Computed values

ωB97M-V//ωB97X-D3(BJ) gives the gas-phase dissociative ionization e⁻ + AlH2Ph → AlH2⁺ + Ph + 2 e⁻ (remark: not checked against measurements) a thermochemical threshold energy at 0 K of 11.02 eV.

r2SCAN+rVV10 gives the reaction SiH3(g) + Cl* → SiH3Cl(g) (abstraction by a radical) at a surface Ge atom on Cl-terminated Ge(111) (A = 1.25 nm² per surface cell) (remark: this method missed its lab check on barriers) an activation barrier (from the adsorbed state) of 0.09 eV and a transition-state energy (relative to the separated reactants) of -0.05 eV.

r2SCAN with semicore states gives a Ga atom (bonded to 5 O at 1.83 to 2.02 Å) in Ga2O3 in the amorphous state (pristine, quenched model 2) (remark: such values missed their lab check; a learned potential made the glass) a quadrupole coupling C_Q of ⁷¹Ga of -18.1 MHz.

PBEsol on rescaled r2SCAN geometries gives F migration by the interstitial mechanism in Rh [Fm-3m] (remark: not checked against measurements) a migration barrier for diffusion in three dimensions (without zero-point energy) of 0.98 eV and a migration barrier for diffusion in three dimensions (with zero-point energy from r2SCAN) of 0.93 eV.